Simulation summary

With r²SCAN + one-dimensional multiphonon theory with HSE06 coupling, we obtain for Cl on C's site next to a vacancy of C in 4H-SiC [P63mc] (on the hexagonal site of C and the hexagonal site of C, net spin 1 μB at charge 0 and 0 μB at charge -1) (remark: such values missed their lab check badly, and real capture can be far faster) a direct MPE electron capture cross section at 300 K (initial charge 0) of 6e-15 cm².
With HSE06 + one-dimensional multiphonon theory, we obtain for an In–vacancy defect pair (In_Ga–V_N) in gallium(III) nitride (net spin 0 μB at charge +1 and 1 μB at charge 0) (remark: other routes probably dominate; such values missed their lab check badly, and real capture can be far faster) a direct MPE electron capture cross section at 300 K (initial charge +1) of 3.2e-17 cm², a direct MPE electron capture cross section at 150 K (initial charge +1) of 9.8e-18 cm², a direct MPE electron capture cross section at 450 K (initial charge +1) of 4.7e-17 cm², a nonradiative electron capture coefficient at 300 K, direct multiphonon emission, for a center initially in charge state +1 of 8.3e-10 cm³/s and an activation energy of the electron capture cross-section near 300 K, charge state +1 of 0.03 eV.
Calculations on interstitial Hf in monoclinic HfO2 [P21/c] (net spin 1 μB at charge +1 and 0 μB at charge 0, in a metastable form at charge 0) with HISS + one-dimensional multiphonon theory with HSE06 coupling (remark: near or past the s-wave limit, so it only shows fast capture; such values missed their lab check badly, and real capture can be far faster) yield a direct MPE electron capture cross section at 300 K (initial charge +1) of 3.2e-13 cm².
Calculations on P at the N position (P_N) in β-trisilicon tetranitride (on the N site with 3 Si neighbours at a mean 1.74 Å, net spin 1 μB at charge +1 and 0 μB at charge 0, in a metastable form at charge +1) with DD-r²SCAN + one-dimensional multiphonon theory with HSE06 coupling (remark: one charge is never the lowest (negative U); one vibration describes it poorly; from an extrapolated curve; such values missed their lab check badly, and real capture can be far faster) yield a σp (direct multiphonon, 300 K, q = 0) of 6.4e-15 cm².